Simulation summary

hexagonal NbLiTe$_2$ (space group P6$_3$/mmc), neutral $\mathrm{Te_{Li}}$ center, 32-atom cell, chemical potentials of the pure elements; MACE-MPA-0 (machine-learned potential); defect formation enthalpy ΔH$_f$: 3.15 eV
CsCu5Se3 (space group Pmma), (100) surface, 5.0 Å film; hybrid DFT (HSE06); CBM depth below vacuum: 3.25 eV
tetragonal AgLaMgCa (space group P4mm), $\mathrm{In_{Mg}}$ center, 1/8 substitution; DFT-PBEsol; DOS near E$_F$ (about ±0.4 eV): 0.848 states/eV per atom
monoclinic ordered Si$_{0.5}$Ge$_{0.25}$Sn$_{0.25}$(100) surface (space group P2/m), H-capped slab of thickness 20.0 Å; r²SCAN+rVV10; VBM depth below vacuum: 4.21 eV
tetragonal RhMg$_2$(110) surface (space group I4/mmm), film thickness 8.9 Å; DFT (r2SCAN); E$_{vac}$ − E$_F$: 4.08 eV
triclinic Ga$_3$BAs$_4$ (space group P1), $\mathrm{Hg_{B}}$ center, 1/4 substitution; PET-OMat-S (machine-learned potential); energy of substitution: -0.46 eV
orthorhombic BiY$_3$O$_4$Se$_2$ (space group Amm2); hybrid DFT (HSE06); calculated band gap E$_g$: 2.53 eV
EuIn2Ir4Ge4 (space group I-42m), (100) surface, 10.4 Å film; DFT-PBEsol; nearest-neighbor distance averaged over all atoms: 2.521 Å; film thickness measured between the outermost atomic centers: 9.520 Å; shortest interatomic distance: 2.356 Å
tetragonal Al$_5$In$_2$Sb$_7$ (space group I$\bar{4}$m2), neutral $\mathrm{V_{Al}}$ center (site 3 of 3), 28-atom cell, chemical potentials of the pure elements; PBEsol+D3(BJ) (remark: doubtful: it includes the strain energy of another functional's geometry); defect formation enthalpy ΔH$_f$: 2.44 eV
rhombohedral GaMn (space group R$\bar{3}$m), $\mathrm{Mo_{Mn}}$ center (site 1 of 3), 1/13 substitution; DFT-PBEsol; energy of substitution: 0.46 eV
trigonal Ga$_{21}$In$_3$Te$_{10}$Br$_2$S$_{12}$ (space group P3), distant pair; rVV10; defect pairing energy (negative when pairing is favourable): 0.181 eV
hexagonal AgNi$_2$Co$_3$ (space group P$\bar{6}$m2); DFT-PBEsol; DOS near E$_F$ (about ±0.2 eV): 1.056 states/eV per atom; electron spin polarization in an energy window around E$_F$: -69.15 %; modulus of rigidity (Hill average): 78.33 GPa; modulus of elasticity (Hill average): 207.9 GPa; C$_{11}$: 333.6 GPa; C$_{12}$: 160.3 GPa
triclinic ZnCd$_2$MgO$_4$ (space group P1), neutral $\mathrm{V_{Zn}}$ center, 32 atoms per supercell; DFT (r2SCAN); calculated widest band gap in the vicinity of the Fermi level: 0.953 eV; calculated occupied-unoccupied gap: 0.000 eV
orthorhombic Al$_6$P$_2$As$_3$Sb (space group Pmm2); GFN1-xTB (tight binding); average volume per atom: 22.0 A^3/atom
La5GeSe4 (space group I4/m), neutral La vacancy (next to 1 Ge and 5 Se), 30-atom cell; DFT (r2SCAN); DOS near E$_F$ (about ±0.4 eV): 0.406 states/eV per atom
Ca3NiAl3Si2 (space group P-62m), (10-10) surface, 5.9 Å film; hybrid DFT (HSE06); E$_{vac}$ − E$_F$: 3.45 eV
monoclinic AlGa$_5$PAs$_5$ (space group Cm), neutral $\mathrm{V_{As}}$ center (site 3 of 5), 36 atoms per supercell; hybrid DFT (HSE06); calculated widest band gap in the vicinity of the Fermi level: 0.893 eV; calculated occupied-unoccupied gap: 0.000 eV
rhombohedral CuBa (space group R$\bar{3}$m), $\mathrm{Y_{Ba}}$ center, 1/14 substitution; hybrid DFT (HSE06) (remark: doubtful: the cell isn't fully relaxed); DOS near E$_F$ (about ±0.4 eV): 0.657 states/eV per atom
orthorhombic SnCu$_2$Sc$_2$(100) surface (space group Cmmm), film thickness 8.3 Å; r²SCAN+SOC (remark: doubtful); DOS near E$_F$ (about ±0.2 eV): 0.885 states/eV per atom
PtIn2 (space group Fm-3m), Cd substituting for Pt, 12.5% Cd; LDA (VWN); DOS near E$_F$ (about ±0.4 eV): 0.421 states/eV per atom
tetragonal Mg$_2$Ba$_3$(101) surface (space group P4/mmm), film thickness 12.6 Å; PET-OMAD-S (machine-learned potential); E$_{surf}$: 0.37 J/m²
tetragonal Sn$_2$YMg (space group P4/mmm), neutral $\mathrm{V_{Mg}}$ center, 32-atom cell, chemical potentials of the pure elements; DFT-PBEsol; defect formation enthalpy ΔH$_f$: 0.81 eV
tetragonal GaRh$_2$CaGe (space group I4mm), $\mathrm{Si_{Ga}}$ center, 1/5 substitution; hybrid DFT (HSE06); energy of substitution: -0.72 eV
orthorhombic Ir$_6$MnTi$_5$ (space group Immm), $\mathrm{Pt_{Ir}}$ center (13-fold site), 1/12 substitution; DFT (r2SCAN); energy of substitution: 0.01 eV